Computed values

Q: What does rVV10 give for neutral V(Os) in OsClBr3 (Cc, monoclinic) (30-atom cell, chemical potentials of the pure elements)?
A: The defect formation energy is 1.0 eV.

Q: What does HSE06 give for the (110) surface plane of BiAsSe (Pnma, orthorhombic) (3.5-Å-thick slab)?
A: The calculated band gap is 0.8 eV.

Task: estimate the r2SCAN-L result for NaCoCaBaN (Imma, orthorhombic) (remark: doubtful: it includes the strain energy of another functional's geometry).
Answer: energy of mixing from Ba2CoNaN and Ca2CoNaN in the P4/mmm structure 51.93 meV/atom

Q: What does PBEsol give for Ru7Mo (P-6m2, hexagonal)?
A: The lowest optical phonon at the zone centre (negative if imaginary) is 66.08 cm⁻¹.